At the PBE+D3(BJ) level, Hf2TiS3Se3 (P3m1) (biaxially strained by +2.4% in the (0001) plane) shows an average volume per atom of 23 Å3/atom.